Within GW (G0W0 from PBE), BCT-ZnO is found to have a calculated lowest direct bandgap of 1.896 eV. Measurements on ZnO (P63mc) find a band gap of 3.44 eV. Mo1 Si8 Ti3 (space group No. 21) (biaxial ε∥ = +1%, (001) plane) was studied in PBE, where its near-Fermi-level density of states (DOS, window half-width ≈ 0.4 eV) equals 0.318 states/eV per atom. Within PBE, Sb2 Si1 Zn1 (space group No. 156) (ε_[0001] = +2.4%, uniaxial) is found to have a mean ε_trans of -0.432 %. Au1 Pt1 (space group No. 187) (biaxial ε∥ = +2.25%, (0001) plane) was studied in revPBE, where its lowest q = 0 optical phonon frequency ν_opt (minus sign if imaginary) equals 36.67 1/cm.